First-principles data

Compound & Symmetry & Theory & Result \\
\hline
Na3Al2As3 & Cmcm, No. 63 & HSE06 & calculated smallest valence-to-conduction band separation at the same k-point 2.05 eV; calculated E_g^SOC 2.05 eV \\
TbNi2P2 & I4/mmm, No. 139 & r2SCAN & mean imaginary dielectric constant ε₂ due to interband transitions at wavelengths of 800 to 2500 nm 26 \\